| Crystal | Case | Functional | Remark | Result |
|---|---|---|---|---|
| gaseous FeCl | name: iron monochloride | ωB97X-D3(BJ) | a ground state's spin is unsure | Fe-Cl distance 2.181 Å |
| gaseous FeCl(CO)2⁻ | triplet, anion of: dicarbonylchloroiron | ωB97X-D3(BJ) | - | Fe-Cl distance 2.252 Å; Fe-C distance (center to ligand) 1.807 Å; C-Fe-C angle 94 degrees; C-Fe-Cl angle 133 degrees |
| gaseous FeCl3 | name: iron trichloride | ωB97X-D3(BJ) | - | Fe-Cl distance (center to ligand) 2.122 Å; Cl-Fe-Cl angle 120 degrees |
| gaseous FeCl(CO)3⁻ | triplet, anion of: tricarbonylchloroiron | ωB97X-D3(BJ) | - | Fe-Cl distance 2.259 Å; Fe-C distance (center to ligand) 1.826 Å; C-Fe-C angle 98 degrees; C-Fe-Cl angle 119 degrees |